{"compound": "periclase (MgO)", "system": "magnesium-site rhodium, charge -1, spin 1, about Oh symmetry", "method": "DD-PBE0 on HSE06 geometries", "net spin on all the Mg atoms [electrons]": 0.00, "net spin on all the O atoms [electrons]": 0.34, "net spin on all the Rh atoms [electrons]": 1.67}
{"compound": "rutile (TiO₂)", "system": "complex of titanium-site magnesium and titanium-site magnesium, charge -1, spin 1/2, about C1 symmetry", "method": "DD-PBE0 on HSE06 geometries", "remark": "this charge is never the stable one", "net spin on all the Mg atoms [electrons]": 0.01, "net spin on all the O atoms [electrons]": 1.01, "net spin on all the Ti atoms [electrons]": -0.02}